Simulation summary

With r²SCAN+rVV10, we obtain for AgPtSe4 (#74) an average Ag Bader charge of 0.29 e, an average Pt Bader charge of 0.19 e and an average Se Bader charge of -0.12 e. With DFT-r2SCAN, we obtain for Ba3SrPa2O9 (#5) an average Ba Bader charge of 1.58 e, an average Sr Bader charge of 1.59 e, an average Pa Bader charge of 2.88 e and an average O Bader charge of -1.34 e. Calculations on Ti2AgGa (#123) with DFT-r2SCAN yield an average Ti Bader charge of 1.05 e, an average Ag Bader charge of -1.00 e and an average Ga Bader charge of -1.10 e. Calculations on Na3AgHf2Se6 (#12) with DFT-r2SCAN yield an average Na Bader charge of 0.86 e, an average Ag Bader charge of 0.42 e, an average Hf Bader charge of 2.15 e and an average Se Bader charge of -1.22 e. With DFT-r2SCAN, we obtain for RhPd6Cu (#123) an average Rh Bader charge of 0.15 e, an average Pd Bader charge of -0.07 e and an average Cu Bader charge of 0.28 e. Calculations on Sc3MoMn8 (P1) with DFT-r2SCAN yield an average Sc Bader charge of 1.45 e, an average Mo Bader charge of -0.38 e and an average Mn Bader charge of -0.50 e. With DFT-r2SCAN, we obtain for SrIr3Cu2 (P6/mmm) an average Sr Bader charge of 1.42 e, an average Ir Bader charge of -0.57 e and an average Cu Bader charge of 0.14 e. With DFT-r2SCAN, we obtain for BaLa4Mg5 (#123) an average Ba Bader charge of 0.86 e, an average La Bader charge of 0.64 e and an average Mg Bader charge of -0.68 e. With r²SCAN+U+rVV10, we obtain for TiH2I3 (#194) an average Ti Bader charge of 1.63 e, an average H Bader charge of -0.01 e and an average I Bader charge of -0.54 e. Calculations on K2NaTlO3 (P21/c) with DFT-r2SCAN yield an average K Bader charge of 0.82 e, an average Na Bader charge of 0.86 e, an average Tl Bader charge of 1.28 e and an average O Bader charge of -1.26 e. With r²SCAN+rVV10, we obtain for RbNaWS4 (#11) an average Rb Bader charge of 0.85 e, an average Na Bader charge of 0.88 e, an average W Bader charge of 1.81 e and an average S Bader charge of -0.89 e. Calculations on MgAuGa (#189) with DFT-r2SCAN yield an average Mg Bader charge of 1.62 e, an average Au Bader charge of -1.69 e and an average Ga Bader charge of 0.07 e.